Formula	Symmetry	Theory	Result
Sc6Si5	Ibam	r2SCAN	colour CIELAB (L*) 76; colour CIELAB (a*) 2; colour CIELAB (b*) 0.00; colour CIELAB (C*) 2
trigonal PbNiTeO6	P-31c, no. 163	r²SCAN+U	energy above hull 86 meV/atom; density 7.57 g/cm³; formation energy with spin-orbit coupling -1.047 eV/atom
tetragonal Ag2AlBS4	I-4, no. 82	r2SCAN	volume 18.6 Å³/atom
orthorhombic manganese(II) phosphide (Mn3P2)	Pnma, no. 62	r2SCAN	electrons per atom (filled shells, Mn 3d) 5.7; band centre from the Fermi level (filled shells, Mn 3d) -3.19 eV; electrons per atom (filled shells, P 3p) 4.1; band centre from the Fermi level (filled shells, P 3p) -4.44 eV
hexagonal LaRh2Sn	P6_3/mmc, no. 194	r2SCAN	energy of formation -0.76 eV/atom
tetragonal Hf2FeZn	P4/mmm, no. 123	r2SCAN	colour CIELAB (L*) 75; colour CIELAB (a*) 1; colour CIELAB (b*) -1; colour CIELAB (C*) 1
Li2AgAuI4	I-42m	r²SCAN+rVV10	electron density of states mass 0.27 m_e; effective density of conduction states at 300 K 3.6e+18 per cm³; distance to the next conduction band 1.72 eV; hole mass 1.1 m_e; hole density of states mass 1.9 m_e; effective density of valence states at 300 K 6.7e+19 per cm³
orthorhombic Mg2(SeO3)F2	Pnma, no. 62	HSE06	calculated least direct gap 6.87 eV; calculated band gap with spin-orbit coupling 6.80 eV
trigonal K2FeS2F	P-3m1, no. 164	r2SCAN	energy above hull 147 meV/atom; cohesive energy 3.72 eV/atom; density 2.97 g/cm³
trigonal CsNaThCl6	P-31c, no. 163	r²SCAN+rVV10	volume 36.4 Å³/atom
hexagonal Ta4GeC2P	P-6m2, no. 187	r2SCAN	unscreened plasma energy of free electrons 4.32 eV; least unscreened plasma energy over polarisations 4.26 eV; lowest plasmon 22.09 eV; sunlight absorbed by an opaque piece 43 %; daylight through a 10 nm film 22 %; width of hyperbolic range 0.00 eV
K3Tl(SO4)2	P-3m1	r2SCAN	calculated least direct gap with spin-orbit coupling 4.26 eV